Calculated properties

Task: estimate the LDA result for cubic zinc-blende Al<sub>0.83</sub>Sc<sub>0.17</sub>N with 16.7% of the cations substituted by In (0 GPa, Al<sub>32</sub>Sc<sub>8</sub>In<sub>8</sub>N<sub>48</sub> quasirandom supercell, single configuration) (remark: not checked against measurements).
Answer: energy referenced to the wurtzite polymorph 54.5 meV per formula unit

Task: estimate the HSE06 result for Hf<sub>0.5</sub>Zr<sub>0.5</sub>O<sub>2</sub>:(V,N) in the polar Pca2₁ phase, 6.25% cation-site V and 3.12% anion-site N (0 GPa, Hf<sub>15</sub>Zr<sub>15</sub>V<sub>2</sub>O<sub>62</sub>N<sub>2</sub> quasirandom supercell, single configuration).
Answer: mean strain-clamped static permittivity, electronic plus ionic 24.4, static dielectric constant along the long a axis at fixed strain 20.7, ε<sub>22</sub>^S (static) 25.9 and low-frequency dielectric constant along [001], the polar axis, at constant strain 26.7